{"formula": "gas-phase ion-pair formation e⁻ + Si(OH)2(OMe)2 → Si(OH)(OMe)2⁺ + OH⁻ + e⁻", "xc": "CCSD(T)//ωB97X-D3(BJ)", "remark": "not checked against measurements", "thermochemical threshold energy at 0 K [eV]": 10.39}
{"formula": "reaction ReH2(g) + e⁻ → ReH⁺(g) + H(g) + 2e⁻", "xc": "B2GP-PLYP-D3(BJ)//ωB97X-D3(BJ)", "remark": "not checked against measurements; a ground state's spin is unsure", "thermochemical threshold energy at 0 K [eV]": 9.91}
{"formula": "gas-phase dissociative electron attachment e⁻ + C5Me5 → C9H12 (SMILES CC1=C(C)C(C)=C(C)[C]1) + CH3⁻", "case": "parent molecule: pentamethylcyclopentadienyl radical", "xc": "CCSD(T)//ωB97X-D3(BJ)", "remark": "not checked against measurements", "thermochemical threshold energy at 0 K [eV]": 4.41}
{"formula": "the gas-phase ion-pair formation e⁻ + SiEt2Cl2 → SiEtCl2⁻ + C2H5⁺ + e⁻", "xc": "ωB97M-V//ωB97X-D3(BJ)", "remark": "not checked against measurements", "thermochemical threshold energy at 0 K [eV]": 9.58}
{"formula": "loss of Br⁻ from SbFBr2 on gas-phase electron attachment to leave neutral SbFBr", "xc": "CCSD(T)//ωB97X-D3(BJ)", "remark": "not checked against measurements", "thermochemical threshold energy at 0 K [eV]": -0.40}
{"formula": "gas-phase dissociative ionization e⁻ + InEt2 → InEt⁺ + C2H5 + 2 e⁻", "xc": "ωB97M-V//ωB97X-D3(BJ)", "remark": "not checked against measurements", "thermochemical threshold energy at 0 K [eV]": 7.88}
{"formula": "gas-phase electron-impact dissociative ionization CF3 + e⁻ → F⁺ + CF2 + 2e⁻", "xc": "PBE0-D3(BJ)//ωB97X-D3(BJ)", "remark": "not checked against measurements", "thermochemical threshold energy at 0 K [eV]": 21.29}
{"formula": "the gas-phase ion-pair formation e⁻ + ReMe4 → ReMe3⁺ + CH3⁻ + e⁻", "xc": "CCSD(T)//ωB97X-D3(BJ)", "remark": "not checked against measurements", "thermochemical threshold energy at 0 K [eV]": 9.14}
{"formula": "reaction ScFCl2(g) + e⁻ → ScFCl⁺(g) + Cl(g) + 2e⁻", "xc": "CCSD(T)//ωB97X-D3(BJ)", "remark": "not checked against measurements", "thermochemical threshold energy at 0 K [eV]": 12.39}
{"formula": "reaction WH2Cl4(g) + e⁻ → WHCl4⁺(g) + H(g) + 2e⁻", "xc": "ωB97M-V//ωB97X-D3(BJ)", "remark": "not checked against measurements", "thermochemical threshold energy at 0 K [eV]": 10.19}
{"formula": "gas-phase dissociative ionization e⁻ + HfCpH → HfCp + H⁺ + 2 e⁻", "xc": "PBE0-D3(BJ)//ωB97X-D3(BJ)", "remark": "not checked against measurements; a ground state's spin is unsure; a structure keeps a stray imaginary mode", "thermochemical threshold energy at 0 K [eV]": 16.64}
{"formula": "polar dissociation of an isolated CoH2 molecule to CoH⁺ and H⁻ by electron impact", "xc": "PBE0-D3(BJ)//ωB97X-D3(BJ)", "remark": "not checked against measurements", "thermochemical threshold energy at 0 K [eV]": 9.73}
{"formula": "reaction C2F(g) + e⁻ → CF⁺(g) + C(g) + 2e⁻", "case": "parent molecule: fluoroethynyl radical", "xc": "ωB97M-V//ωB97X-D3(BJ)", "remark": "not checked against measurements", "thermochemical threshold energy at 0 K [eV]": 14.36}
{"formula": "reaction GaH3(OH2)(g) + e⁻ → GaH2(OH2)⁺(g) + H(g) + 2e⁻", "xc": "r2SCAN-D4//ωB97X-D3(BJ)", "remark": "not checked against measurements", "thermochemical threshold energy at 0 K [eV]": 9.31}
{"formula": "gas-phase dissociative electron attachment e⁻ + VO(OMe)3 → V(OMe)3 + O⁻", "xc": "B2GP-PLYP-D3(BJ)//ωB97X-D3(BJ)", "remark": "not checked against measurements", "thermochemical threshold energy at 0 K [eV]": 5.60}
{"formula": "gas-phase dissociative ionization e⁻ + InCl2(OtBu) → InCl2 + OtBu⁺ (rearranged) + 2 e⁻", "xc": "PBE0-D3(BJ)//ωB97X-D3(BJ)", "remark": "not checked against measurements", "thermochemical threshold energy at 0 K [eV]": 8.75}